FeSe (P6₃/mmc, No. 194) by TM (remark: not the ground state) → DOS within ~0.2 eV of EF 0.852 states/eV per atom, average band velocity magnitude at EF 3.546 10⁵ m/s, DOS spin polarization near EF -48.37 %, largest single-site spin moment (m_max) 2.786 μ_B
ZnIrMg₂O₆ (R3, No. 146), +3% shear strain between [11-20] and [0001] by DFT (r2SCAN) → DOS within ~0.2 eV of EF 0.714 states/eV per atom, total energy per atom referenced to zero strain 1.498 meV/atom, shear stress σs 1.532 GPa
Zr2S (P63/mmc) by DFT (r2SCAN) → DOS within ~0.2 eV of EF 0.386 states/eV per atom
TaSe₂ (R3̄m, No. 166) by HSE06+D3(BJ) → DOS within ~0.2 eV of EF 0.426 states/eV per atom, average band velocity magnitude at EF 6.268 10⁵ m/s
Ru4IrCo (P3m1), -2.4% uniaxial strain along [11-20], other dimensions held by DFT-PBEsol → DOS within ~0.2 eV of EF 0.867 states/eV per atom, DOS spin polarization near EF -3.55 %, largest single-site spin moment (m_max) 1.195 μ_B, total energy per atom referenced to zero strain 15.75 meV/atom, uniaxial normal stress (compression negative) -16.47 GPa
Co₃FeGe (Cmcm, No. 63), at 4 GPa by DFT-PBEsol → DOS within ~0.2 eV of EF 0.699 states/eV per atom, DOS spin polarization near EF -32.41 %, largest single-site spin moment (m_max) 2.666 μ_B
GaAl (R3̄m, No. 166), -1.5% biaxial strain in the (0001) plane by GW (G₀W₀@PBE) → DOS within ~0.2 eV of EF 0.368 states/eV per atom, average band velocity magnitude at EF 14.65 10⁵ m/s
AlNi₆Cr (P4/mmm, No. 123), on the lattice of CrNi6Sn by MS0 → DOS within ~0.2 eV of EF 0.842 states/eV per atom, DOS spin polarization near EF 21.79 %